Calculated properties

WC gives Co2FeGa3 in P4/mmm ((001) in-plane biaxial strain of +3%) a DOS within ~0.2 eV of E_F of 0.698 states/eV per atom, a spin polarisation of the electronic states near the Fermi level of -33.51 % and a maximum local spin moment of 0.283 μ_B.
DFT-PBEsol gives AlCaCu2 in R-3m a DOS within ~0.2 eV of E_F of 0.449 states/eV per atom, an average Fermi velocity of 7.278 10⁵ m/s, a shear modulus (VRH average) of 34.58 GPa, an isotropic Young's modulus in the Voigt–Reuss–Hill (VRH) scheme of 87.24 GPa, a second-order elastic constant C11 of 164.4 GPa and a second-order elastic constant C12 of 53.00 GPa.